Crystal & Space group & Case & Method & Density of states within about 0.4 eV of the Fermi level [states/eV per atom] \\
\hline
monoclinic UCo3 & C2/m, monoclinic & substitutional Fe impurity at the Co site (Fe_Co) (site 1 of 3), substituted fraction x = 1/27 & r2SCAN+rVV10 & 1.424 \\
tetragonal YPd4Ga8 & I4/mmm, tetragonal & substitutional Sn impurity at the Ga site (Sn_Ga) (14-fold site), 12.5% Sn-doped & optB86b-vdW & 0.359 \\
tetragonal Ca8As5S & I-4, tetragonal & neutral As vacancy (V_As) (site 2 of 2), 28-atom host supercell & r²SCAN & 0.101 \\
ZrTi2Ni9 & C2/m & - & r2SCAN+rVV10 & 0.301 \\
orthorhombic Y6Au5Sn & Cmmm, orthorhombic & - & r2SCAN+SOC & 0.584 \\
tetragonal Zn2AlTe4 & P-42m, tetragonal & substitutional Ni impurity at the Zn site (Ni_Zn), substituted fraction x = 1/8 & optB86b-vdW & 0.531 \\
trigonal LuPdSn & P31m, trigonal & neutral Lu interstitial (Lu_i), 27-atom host supercell & GGA-PBEsol & 0.399 \\
rhombohedral Ti2WC2 & R3m, rhombohedral & - & HISS & 0.180 \\